When FeCoPt$_{4}$Ni$_{4}$(1 1 0) surface (P4mm) (5.6 Å slab) is calculated with HISS (remark: doubtful: it includes the strain energy of another functional's geometry), the surface energy is 1.8 J/m2.
When a neutral missing Ti atom (v$_\text{Ti}$) (next to 8 Ru) in Ti$_{5}$Ru$_{4}$Cu (P4/m) (30-atom supercell) is calculated with HSEsol, the density of states within about 0.4 eV of the Fermi level is 0.448 states/eV per atom.
We ran r²SCAN on MgLa$_{2}$IrO$_{6}$(0 1 0) surface (P2$_{1}$/c) (8.4 Å slab) and found that its ionization potential is 4.5 eV.
When Ti$_{5}$VGa$_{6}$ (Immm) is calculated with PBEsol, the lowest optical phonon at the zone centre (negative if imaginary) is 67.48 cm⁻¹.
We ran PBEsol on a Fe substitutional on Sn (Fe$_\text{Sn}$) in SnPtS$_{2}$Se$_{2}$ (C2) (on 1 of 4 sublattice sites) (remark: doubtful: the moment doesn't fit the electron count, so bands are partly filled on this k-mesh) and found that its net spin moment of the cell is 2.667 μB and its largest spin moment on one atom is 2.392 μB.
We ran HSE06 on a neutral missing Sc atom (v$_\text{Sc}$) in YScInAl (F-43m) (relative to the pure elements, supercell of 32 atoms) (remark: doubtful: it includes the strain energy of another functional's geometry) and found that its formation energy is 1.4 eV.
When a sheet of MoSeTe (P63mc) (2 layers) is calculated with r2SCAN+D3(BJ), the mean distance to the nearest neighbour is 2.599 Å, the height between the outermost atoms is 10.25 Å and the mean spacing of the layers is 6.795 Å.
We ran HSE06 on a neutral missing Sc atom (v$_\text{Sc}$) in Sc$_{2}$MnTeO$_{8}$ (Cmmm) (24-atom supercell) and found that its theoretical gap between filled and empty levels is 0.564 eV, its net spin moment of the cell is 3 μB and its largest spin moment on one atom is 2.652 μB.
When TiNi$_{3}$Zn$_{2}$(1 0 1) surface (P4/mmm) (10.5 Å slab) is calculated with r²SCAN, the mean distance to the nearest neighbour is 2.458 Å, the distance between the film's outermost nuclei is 9.598 Å and the shortest distance between two atoms is 2.385 Å.
We ran LDA on Ca$_{2}$N$_{2}$S (C2/c) (remark: doubtful: it includes the strain energy of another functional's geometry) and found that its formation energy is -1.4 eV/atom.
We ran r²SCAN on the (11-20) surface of CdSnS2 (P63mc) (10.2 Å film) and found that its ionization potential is 5.5 eV.
When a neutral Hf vacancy in HfSe5 (Cmcm) (36-atom cell, Hf-rich) is calculated with r2SCAN+D3(BJ), the formation energy is 6.7 eV.
We ran PBEsol on a neutral B vacancy (site 3 of 3) in HfFeB4 (Cmmm) (24-atom cell) and found that its density of states within about 0.4 eV of the Fermi level is 0.368 states/eV per atom.
We ran BEEF-vdW on Pd at a substitutional site (Pd$_\text{Si}$) in Si (Ia-3) (on 1 of 64 sublattice sites) (remark: doubtful: it includes the strain energy of another functional's geometry) and found that its substitution energy is 0.1 eV.
When Cd substituting for Sc in ScSH (P-6m2) (1 in 8) is calculated with HSE06 (remark: doubtful), the net spin moment of the cell is 0.250 μB and the largest spin moment on one atom is 0.022 μB.
When SrCoSi(1 0 0) surface (P4/nmm) (5.8 Å slab) is calculated with mBEEF, the density of states within about 0.2 eV of the Fermi level is 0.720 states/eV per atom.
When Te substituting for Br in HPbSeBr (C2/m) (1 in 6) is calculated with GAM, the net spin moment of the cell is 1 μB and the largest spin moment on one atom is 0.237 μB.
We ran SOGGA on S substituting for C in Hf4TiC2N3 (Immm) (1 in 6) and found that its density of states within about 0.4 eV of the Fermi level is 0.330 states/eV per atom.
We ran PBEsol on Fe$_{3}$Pt(10-10) surface (P6$_{3}$/mmc) (11.2 Å slab) and found that its magnetic moment is 2.1 μB/atom.
When Hf substituting for La in LaZnAl2Si (I4mm) (1 in 9) is calculated with optB88-vdW (remark: doubtful: it includes the strain energy of another functional's geometry), the substitution energy is 2.7 eV.
When a neutral Zn vacancy in LiZnCl3 (C2/m) (30-atom cell, from the pure elements) is calculated with rVV10, the formation energy is 5.3 eV.
We ran PBEsol on CuAgB$_{2}$C$_{8}$N$_{8}$ (F-43m) and found that its onset of strong absorption (10 per μm) is 3.249 eV, its reflectance at 589 nm is 10.12 %, its refractive index at 589 nm is 1.933, its extinction coefficient at 589 nm is 0.000, its refractive index at 193 nm is 2.012 and its extinction coefficient at 193 nm is 0.082.
When an As substitutional on Pd (As$_\text{Pd}$) in TaPd (P4/nmm) (on 1 of 16 sublattice sites) is calculated with r2SCAN+SOC, the density of states within about 0.4 eV of the Fermi level is 0.623 states/eV per atom.
We ran r2SCAN+rVV10 on Sr$_{2}$IrCoSi$_{2}$ (P-4m2) and found that its density of states within about 0.4 eV of the Fermi level is 0.491 states/eV per atom.